second transition state in the aqueous cleavage of the Si-N bond of SiCl(OH)2-NHSiH3 (a cluster model of nitride with leftover Cl) by HF2⁻ with NH4⁺, 3 further explicit waters, etchant at 1 mol/L, its parts already together, associative path; at this point: 2 H transfers by B3LYP-D4/C-PCM -> Si-N distance (bond to the leaving group) 1.800 Å, magnitude of the imaginary frequency 999 cm-1
first intermediate in the aqueous cleavage of the Si-N bond of Si(SiH3)2(NH2)-NHSiH3 (a cluster model of silicon-rich nitride) by HF with H3O⁺, 3 further explicit waters, etchant at 1 mol/L, its parts already together, associative path; at this point: adduct by B3LYP-D4/C-PCM -> Si-N distance (bond to the leaving group) 1.762 Å, Si-F distance (new bond) 1.793 Å, angle between the new bond and the bond to the leaving group 90 degrees
second activated complex formed as HF acts with H3O⁺ to break the Si–N bond of SiF3-NHBH2 (a cluster mimicking SiBN) in aqueous solution, 3 further explicit waters, etchant at 1 mol/L, its parts already together, associative path; at this point: H transfer by B3LYP-D4/C-PCM -> Si-N distance (bond to the leaving group) 1.826 Å, magnitude of the imaginary frequency 400 cm-1
third intermediate in the aqueous cleavage of the Si-N bond of Si(CH3)(NH2)2-NHSiH3 (a cluster model of SiCN) by F⁻ with NH4⁺, 3 further explicit waters, etchant at 1 mol/L, its parts already together, associative path; at this point: adduct by B3LYP-D4/C-PCM -> Si-N distance (bond to the leaving group) 2.189 Å, Si-F distance (new bond) 1.715 Å, angle between the new bond and the bond to the leaving group 175 degrees
second transition state in the aqueous cleavage of the Si-N bond of Si(OSiH3)(NH2)2-NHSiH3 (a cluster model of silicon oxynitride) by HF2⁻ with NH4⁺, 3 further explicit waters, etchant at 1 mol/L, its parts already together, associative path; at this point: 2 H transfers by B3LYP-D4/C-PCM -> Si-N distance (bond to the leaving group) 1.720 Å, magnitude of the imaginary frequency 632 cm-1
first intermediate in the aqueous cleavage of the Si-N bond of SiF3-N(SiH3)2 (a cluster model of silicon nitride) by water (helped by acetic acid), 3 further explicit waters, etchant at 1 mol/L, associative path; at this point: adduct by B3LYP-D4/C-PCM -> Si-N distance (bond to the leaving group) 1.730 Å, Si-O distance (new bond) 1.715 Å, angle between the new bond and the bond to the leaving group 123 degrees
second TS of Si-N bond scission by H3PO4 in aqueous solution (Si(OH)3-NH2 cluster model of silicon nitride), 6 further explicit waters, etchant at 1 mol/L, associative path; at this point: Si-N breaks by B3LYP-D4/C-PCM -> Si-N distance (bond to the leaving group) 2.554 Å, magnitude of the imaginary frequency 153 cm-1